DFT results

ZnInGaTe4 in I-4 by HSE06 -> lattice parameter a 6.070 Å, lattice constant c 12.35 Å, density 5.551 g/cm³, mean nearest-neighbour (NN) spacing 2.674 Å, average distance d_avg from Te to the 3 nearest atoms 2.713 Å
Ti2Pt2NiCuAl2 in P-4m2, at 2.5 GPa by PBEsol -> lattice parameter a 4.272 Å, lattice constant c 6.028 Å, density 9.993 g/cm³, mean nearest-neighbour (NN) spacing 2.606 Å, distance from titanium to the closest atom in its first coordination shell 2.597 Å, maximum first-shell Ti–neighbour separation r_max 2.632 Å
monoclinic ScSb3Se2Te4 in Pm by r²SCAN+D3(BJ) -> lattice parameter a 7.310 Å, b 4.127 Å, lattice constant c 10.44 Å, density 5.855 g/cm³, mean nearest-neighbour (NN) spacing 2.813 Å, angle between the a and c axes of the conventional cell 103.8 °
orthorhombic Cu3TaS2Te2 in Cmm2 by r2SCAN -> lattice parameter a 7.975 Å, b 8.298 Å, lattice constant c 5.691 Å, density 6.092 g/cm³, mean nearest-neighbour (NN) spacing 2.395 Å, distance from sulfur to the closest atom in its first coordination shell 2.305 Å
rhombohedral Ca2Mg3Pd in R-3m by r2SCAN -> lattice parameter a 6.015 Å, lattice constant c 14.13 Å, density 2.919 g/cm³, mean nearest-neighbour (NN) spacing 3.082 Å
cubic Rb2CaCdF6 in Fm-3m by r2SCAN -> lattice parameter a 8.863 Å, density 4.173 g/cm³, mean nearest-neighbour (NN) spacing 2.398 Å
orthorhombic Co4ZrTaSi4 in Cmmm, +0.8% biaxial strain in the (001) plane by r2SCAN -> lattice parameter a 5.209 Å, b 9.696 Å, lattice constant c 5.146 Å, density 7.926 g/cm³, mean nearest-neighbour (NN) spacing 2.339 Å, distance from tantalum to the closest atom in its first coordination shell 2.829 Å
orthorhombic SrTiSi2O7 in Cmcm, +0.75% uniaxial strain along [001] by r2SCAN -> lattice parameter a 5.341 Å, b 14.44 Å, lattice constant c 7.136 Å, density 3.665 g/cm³, mean nearest-neighbour (NN) spacing 1.716 Å, distance from oxygen to the closest atom in its first coordination shell 1.589 Å